GaP with 45% InP, doped with 10^18.85 cm⁻³ Mg and 10^18.8 cm⁻³ Te, grown at 1000 °C with anion share 0.5 and 10^−1 bar of hydrogen, annealed at 475 °C by HSE (33% exact exchange) defect and phase energies in mass action => log₁₀ of the solubility C$_{sol}$ in cm⁻³ 18.94, dopant supersaturation -0.0882 eV
MgTe:Li (N_Li = 10^17.62 cm⁻³, T$_{growth}$ = 1000 °C, anion share = 0.31) by VASP (PBEsol) => log₁₀ of the solubility C$_{sol}$ in cm⁻³ 21.48, dopant supersaturation -0.780 eV
Li-doped (10^17.3 cm⁻³) ZnTe alloyed with 11% ZnSe and grown at 1000 °C with an anion share of 0.8 by HSE (33% exact exchange) defect and phase energies in mass action => log₁₀ of the solubility C$_{sol}$ in cm⁻³ 20.46, dopant supersaturation -0.965 eV
zinc-doped CuInSe$_2$ with a dopant concentration of 10^20.7 cm⁻³, grown at 850 °C with anion and copper shares of 1 and 1 respectively by VASP (PBEsol with hybrid band edges) (remark: a lower limit) => log₁₀ of the solubility C$_{sol}$ in cm⁻³ 21.50
ZnTe:Li (N_Li = 10^20.6 cm⁻³, T$_{growth}$ = 1000 °C, anion share = 1) by HSE (33% exact exchange) defect and phase energies in mass action => log₁₀ of the solubility C$_{sol}$ in cm⁻³ 20.47, dopant supersaturation 0.0204 eV
zinc-doped CuAlS$_2$ with a dopant concentration of 10^18.5 cm⁻³, grown at 650 °C with anion and copper shares of 1 and 0.75 respectively by VASP (PBEsol with hybrid band edges) => log₁₀ of the solubility C$_{sol}$ in cm⁻³ 20.46, dopant supersaturation -0.441 eV
InAs with 47% GaAs, doped with 10^19.3 cm⁻³ Zn, grown at 600 °C with anion share 0.85 and 10^−1 bar of hydrogen, annealed at 400 °C by HSE (33% exact exchange) defect and phase energies with PBEsol corrections in mass action => log₁₀ of the solubility C$_{sol}$ in cm⁻³ 19.01, dopant supersaturation 0.103 eV
ZnTe alloyed with 1% ZnSe, co-doped with 10^19.93 cm⁻³ P and 10^19.3 cm⁻³ Cl and grown at 1000 °C with an anion share of 0.32 by HSE (33% exact exchange) defect and phase energies in mass action => log₁₀ of the solubility C$_{sol}$ in cm⁻³ 19.66, dopant supersaturation 0.174 eV